* ScRuGa2 in P21/m: r2SCAN formation energy -0.61 eV atom⁻¹
* cubic NiAs2: r2SCAN formation energy -0.26 eV atom⁻¹
* zircon-type TaBO4: r2SCAN+rVV10 formation energy -2.99 eV atom⁻¹
* Ba16MnSc7Mo8O48 in Fm-3m: r2SCAN+U formation energy -3.06 eV atom⁻¹
* Cd4Zn11TiSe16 in I-42m: r2SCAN formation energy -0.81 eV atom⁻¹
* Sr7Bi16TiO48 in P-31m: PBEsol formation energy -1.40 eV atom⁻¹
* SrAl4 in I4/mmm: r2SCAN+rVV10 formation energy -0.26 eV atom⁻¹
* Fe5Ni4 in I4/mmm: r2SCAN formation energy -0.09 eV atom⁻¹
* ScNi2In in Fm-3m: r2SCAN+rVV10 formation energy -0.47 eV atom⁻¹
* Cu2MgGeSe4 in I-42m: r2SCAN+rVV10 formation energy -0.57 eV atom⁻¹
* AgGe3Te4 in Pm-3m: r2SCAN+rVV10 formation energy -0.02 eV atom⁻¹
* cubic Laves phase LaAl2: r2SCAN formation energy -0.54 eV atom⁻¹ [experiment: formation enthalpy = -36.1 kcal/mol (298 K)]
* Ag2MgGeS4 in Pc: r2SCAN formation energy -0.66 eV atom⁻¹
* LaAu2Ga2 in P4/nmm: r2SCAN formation energy -0.76 eV atom⁻¹
* Ti3SiN in Cmcm: r2SCAN formation energy -1.29 eV atom⁻¹
* Ta3Te4S2 in C2/m: r2SCAN formation energy -0.68 eV atom⁻¹
* NaRh4As3 in P4/mmm: r2SCAN formation energy -0.58 eV atom⁻¹
* Ni3Ge2 in R-3m: r2SCAN formation energy -0.27 eV atom⁻¹
* TaMoC in C2/m: LDA formation energy -0.43 eV atom⁻¹
* InAsO3 in Pnma: HSE06+D3 formation energy -1.42 eV atom⁻¹
* (NH4)2PtCl6 in Fm-3m: r2SCAN+rVV10 formation energy -0.75 eV atom⁻¹ [experiment: formation enthalpy = -984 kJ/mol, or -0.6 eV/atom (cubic)]
* Lu15BiV16O64 in I-4m2: r2SCAN formation energy -3.18 eV atom⁻¹
* tetragonal CrB in I41/amd: r2SCAN formation energy -0.42 eV atom⁻¹ [experiment: CrB (orthorhombic, Cmcm): formation enthalpy = -75.4 kJ/mol, or -0.391 eV/atom]
* Y4MgN3 in P63/mmc: r2SCAN formation energy -1.45 eV atom⁻¹
* Zr in P-6m2, spin polarisation off: r2SCAN formation energy 0.08 eV atom⁻¹
* Ni3InN in Pm-3m: PBEsol formation energy -0.17 eV atom⁻¹
* IrZn4 in I4/m: r2SCAN formation energy -0.21 eV atom⁻¹
* Rh3Sn2 in P-3m1: r2SCAN formation energy -0.35 eV atom⁻¹
* CaLaCu3 in Cmcm: r2SCAN formation energy -0.15 eV atom⁻¹
* Ge2AsTe4 in C2/m: r2SCAN+rVV10 formation energy 0.04 eV atom⁻¹
* Mn4Fe3Al in Fmmm: r2SCAN formation energy 0.01 eV atom⁻¹
* brownmillerite Ca2MnAlO5: r2SCAN formation energy -3.00 eV atom⁻¹